Simulation summary

At the SCAN level, ZnC4H4O4 in C2 shows a calculated largest spacing between adjacent energy levels near the Fermi level of 5.637 eV and a calculated energy of the lowest unoccupied state relative to the highest occupied state of 5.637 eV.

At the PET-OMat-S (machine-learned potential) level, Ta$_5$Rh$_4$Pd (101) in No. 123 (11.2 Å film) shows a γ$_{surf}$ of 2.40 J/m².